[r²SCAN] rhombohedral Zr₅Ta₄C₅N₄ (space group R-3m, rhombohedral): shear modulus = 185 GPa, Young's modulus = 456 GPa
[r2SCAN+rVV10] orthorhombic AcCu₃(100) surface (space group Immm, orthorhombic): surface energy = 1.18 J/m²
[GGA-PBEsol] trigonal CsRb₃InHf₂ZrSbO₁₂ (space group P3m1, trigonal): net magnetic moment = 0.00 μB per atom
[r2SCAN+rVV10] tetragonal K₃TlTaO₃F₃ (space group I4mm, tetragonal): net magnetic moment = 0.00 μB per atom
[r²SCAN] La4AlTe3 (space group Pm-3m): shear modulus = 29 GPa, Young's modulus = 74 GPa
[r²SCAN] Er2RhSi3 (space group Fddd), (113) surface: surface energy = 1.48 J/m²
[HSE06+D3] W3Se4S2 (space group Cmcm): volume = 18.2 Å³ per atom
[r²SCAN] cubic Y₂AgGa (space group Fm-3m, cubic): net magnetic moment = 0.00 μB per atom
[r²SCAN] Pd2AlO6 (space group P42/mnm), (110) surface: work function = 7.05 eV
[HSE] CaCu2SiS4 (space group I-42m): volume = 20.0 Å³ per atom
[HSE] tetragonal silver tetrachlorogallate (space group P-42c, tetragonal): calculated least direct gap = 4.78 eV, density = 2.69 g/cm³, energy above competing phases = -53 meV/atom
[r2SCAN+U] orthorhombic Al₂VO₄ (space group Imma, orthorhombic): density = 4.12 g/cm³, energy above competing phases = 37 meV/atom